Calculated properties

At the GGA-PBE level, NbReB4 [P-6m2] shows a formation enthalpy of -0.4 eV atom⁻¹.
At the PET-OMat-S (machine-learned potential) level, Mn3Fe3Ga2 [C2/m, monoclinic] (+1.6% equibiaxial strain in (010)) shows an atomic volume of 12 Å³/atom.
According to r²SCAN, NiIn2F8 [P2_1/c, monoclinic] has a magnetic moment per atom of 0.2 Bohr magnetons per atom.
According to PBE+D3(BJ), VPtS2Se2 [C2/m, monoclinic] (+1% [001] uniaxial strain) has a first-shell Pt bond distance (max.) of 2.551 Å and a ⟨ε_⊥⟩ of -0.380 %.